First-principles data

1. SnTe₃ in P4/nmm, no. 129, input structure in space group P4/nmm: DFT (LDA) formation energy from the elements -0.10 eV per atom
2. Cu₂CdSnS₃Se in Cc, no. 9: r2SCAN-L (remark: doubtful: it includes the strain energy of another functional's geometry) formation energy from the elements -0.41 eV per atom
3. Ag₂Fe₂TiSe₆ in P3̄1m, no. 162: MACE-MPA-0 (machine-learned potential) (remark: doubtful: it relaxed to a cell whose proportions differ from the given one's by over 8%) formation energy from the elements -0.34 eV per atom
4. Ti₂SiBiTe₂ in P4̄m2, no. 115: DFT (LDA) formation energy from the elements -0.38 eV per atom
5. TiNiCu₂ in P2₁/m, no. 11: DFT-PBEsol formation energy from the elements -0.16 eV per atom
6. SrFeAlSe4 in P4/nbm: MACE-MPA-0 (machine-learned potential) formation energy from the elements -0.91 eV per atom
7. Pt₇LiCu₄ in Pmm2, no. 25: SevenNet-0 (machine-learned potential) formation energy from the elements -0.17 eV per atom
8. In₅NAs₄ in I4/mmm, no. 139: DFT-PBEsol formation energy from the elements 0.11 eV per atom
9. Ga2Hf2O7 in C2/m: MACE-MPA-0 (machine-learned potential) formation energy from the elements -2.75 eV per atom
10. copper aluminum diselenide in P4₂/m, no. 84: DFT-PBEsol formation energy from the elements -0.48 eV per atom
11. Ce2Pd4CuGa3 in P-4m2: mBEEF (remark: doubtful: it includes the strain energy of another functional's geometry) formation energy from the elements -0.81 eV per atom
12. KBiSn2O6 in R3: DFT-HSE06 formation energy from the elements -1.56 eV per atom
13. Au₂SnSb in P4/mmm, no. 123: optB88-vdW formation energy from the elements 0.04 eV per atom
14. VCrCo6 in P-6m2: DFT-PBEsol formation energy from the elements -0.10 eV per atom
15. CGa₄Cl₆O in R3m, no. 160: DFT (LDA) formation energy from the elements -0.87 eV per atom
16. Ta5Mo2 in R-3m: DFT-HSE06 (remark: doubtful: it includes the strain energy of another functional's geometry) formation energy from the elements -0.14 eV per atom
17. Ta₂TiSi₂C₅ in P3m1, no. 156, P3m1 atomic arrangement with 10% mixed pairs: DFT-HSE06 (remark: doubtful: it includes the strain energy of another functional's geometry) formation energy from the elements -0.10 eV per atom
18. HZn₂PS₅ in P1̄, no. 2: DFT-r2SCAN formation energy from the elements -0.50 eV per atom
19. MnCr₂Co₅ in Cmmm, no. 65: DFT-r2SCAN formation energy from the elements 0.33 eV per atom
20. In₄Al₂N₃As₃ in P3m1, no. 156: WC (remark: doubtful: it includes the strain energy of another functional's geometry) formation energy from the elements -0.09 eV per atom
21. CsBaTeF in P4/nmm: AM05 (remark: doubtful: it includes the strain energy of another functional's geometry) formation energy from the elements -2.06 eV per atom
22. AuGaSe₂ in Ibam, no. 72: r2SCAN+D3(BJ) formation energy from the elements -0.25 eV per atom
23. HfMn₃Zn₈ in P3m1, no. 156: MACE-MPA-0 (machine-learned potential) formation energy from the elements -0.02 eV per atom
24. CoSeCl in C2/m: DFT-HSE06 (remark: doubtful: it includes the strain energy of another functional's geometry) formation energy from the elements -0.63 eV per atom